Simulation summary

At the scalar-relativistic LDA level, an isolated system of one neutral tellurium atom and one neutral gold atom (lowest electronic state found, head-on collision, vs. center-of-mass energy) (remark: not checked against measurements) shows a minimum approach distance at an energy of 1000 eV of 0.769 Å and a minimum approach distance at an energy of 3000 eV of 0.566 Å.
At the rev-vdW-DF2 level, the band of the bend of GeH bonded to three Ge (2 modes per cell) at the reacting site before the step GeH4(g) → GeH3* + H* (at two bonded surface atoms (bare Ge and bare Ge)) on H-terminated Ge(110) (apart from the reaction site) (lateral cell size 1.4 nm²) (remark: not checked against measurements) shows a per-cell infrared absorption intensity for light polarized normal to the surface of 1.7 km/mol.
At the LAK on r²SCAN geometries level, an O atom (bonded to 1 Ga and 2 Zn; 2.77 Å from the defect) at interstitial H (charge -1; as H on metal; nearest metals Zn at 1.7 Å, Zn at 1.7 Å, Zn at 2.8 Å, Ga at 2.8 Å and Zn at 3.1 Å) in amorphous Ga-Zn oxide (Ga:Zn = 1:2) (remark: such values missed their lab check; a learned potential made the glass; usually not the lowest form at this charge) shows a ¹⁷O quadrupole coupling C_Q (eQV_zz/h) of 4.54 MHz.
At the HSE06 on r²SCAN+rVV10 geometries level, wurtzite ZnO with Sr on 4.17% of the cation sites (stress-free, one quasi-random Zn46Sr2O48 cell, uniform polarization reversal through the layered hexagonal structure) shows a calculated bandgap energy (at the transition state) of 2.76 eV.
According to a collision-limit estimate on ωB97M-V//PBE0-D3(BJ), the gas-phase reaction PMe3 → PMe2 + Me (remark: not checked against measurements) has a log10(k∞,max/s⁻¹) at 200 °C of -15.5, a log10(k∞,max/s⁻¹) at 300 °C of -9.5 and a log10(k∞,max/s⁻¹) at 400 °C of -5.3.
At the B2GP-PLYP-D3(BJ)//ωB97X-D3(BJ) level, the gas-phase dissociation AsH2(SiMe3) → AsH2 + SiMe3 (remark: not checked against measurements) shows a bond dissociation energy (BDE) at 0 K of 2.94 eV.
According to PBEsol ΔSCF on r²SCAN geometries, interstitial H in wurtzite BeO in P63mc (charge -1, atom: Be with 4 O at 1.58 to 1.67 Å, 3.2 Å from the defect) (remark: such values missed their lab check, which had only other elements) has a Be 1s core-level shift (CLS) referenced to the ideal bulk crystal of -0.73 eV.
At the PBEsol on r²SCAN geometries level, As on Ru's site at the coherent twin boundary on (111) in Ru in Fm-3m (remark: not checked against measurements; the reference site may not be converged) shows a segregation energy at the site closest to the fault plane (negative = bound) of 0.185 eV and a segregation energy at the lowest-energy site near the fault (negative = bound) of -0.012 eV.
At the HSE06 on r²SCAN geometries level, a Ga atom (bonded to 4 O at 1.80 to 1.91 Å) in amorphous In-Ga-Zn oxide (In:Ga:Zn = 3:1:1) (defect-free, quenched sample 1) (remark: such values missed their lab check; a learned potential made the glass) shows a ⁷¹Ga quadrupolar coupling constant C_Q of 19.7 MHz.
According to r²SCAN+rVV10//rev-vdW-DF2, CH3CH(ads) → CH2CH(ads) + H(ads) on Si-terminated NbSi2(10-12) (remark: the same calculation in rev-vdW-DF2 missed its lab check) has an activation energy (Ea) relative to the adsorbed reactant state of 0.52 eV.
At the harmonic transition-state theory on rev-vdW-DF2 level, H transfer from CH3OH* to hfac* to form Hhfac* and CH3O* on the Rh(111) surface (Hhfac: hexafluoroacetylacetone (enol), hfac: hexafluoroacetylacetonate) (remark: this method missed its lab check on barriers; a lower minimum lies just before the saddle; no saddle was found on the path) shows a log10 of the forward rate constant in s⁻¹ at 200 °C, per site at unit coverages of 11.4, a log10 of the forward rate constant in s⁻¹ at 300 °C, per site at unit coverages of 11.5 and a log10 of the forward rate constant in s⁻¹ at 400 °C, per site at unit coverages of 11.6.
At the r²SCAN+rVV10 level, orthorhombic Pca2₁ Hf0.5Zr0.5O2 ((101) film, εxx = εyy = -3%, single SQS cell (Hf16Zr16O64)) shows a Bader charge of Hf (average) of 2.72 e, a Bader charge of Zr (average) of 2.68 e and a Bader charge of O (average) of -1.35 e.